The Al_Cu–Ru_Cu defect pair in Cu (Fm3̄m) (supercell of 108 sites, pair distance 2.52 Å, ideal sites 2.53 Å apart, 4 shared host neighbours) was studied in r²SCAN, where its change in the relaxation volume on pairing equals 0.2 Å³, its largest displacement of a host atom equals 0.06 Å, its Bader charge of Al equals 1.81 e, its shortest Al-Cu distance equals 2.54 Å, its displacement of Al off the lattice site equals 0.01 Å and its Bader charge of Ru equals -0.59 e.